DFT results

[DFT-LDA] ordered Ge₁.₅Si₁.₅C₂ (space group Imm2), Ge-site P (P_Ge) (site 1 of 3), substitution level 1/15: D(E) averaged from about 0.4 eV below to about 0.4 eV above EF = 0.161 states/eV per atom